First-principles data

## low-density amorphous InGaZnO₄ (5.24 g/cm³), Ga atom (bonded to 5 O; 3.93 Å from the defect) at an O vacancy holding one H (charge +1; as H on metal; the missing O was bonded to 1 In, 1 Ga and 1 Zn; nearest metals In at 2.1 Å, Zn at 2.4 Å, Ga at 3.3 Å, In at 3.5 Å and Zn at 3.7 Å)
r2SCAN results
remark: not checked against measurements; a learned potential made the glass; includes a lasting rearrangement of the glass; without the cell's charged background, about 0.2 eV higher per unit of positive charge; with the core hole its sign may differ
Ga 1s BE shift (initial state only) vs. mean Ga BE of the defect-free film: -0.02 eV
defect-induced initial-state shift in the Ga 1s binding energy of the same atom: 0.01 eV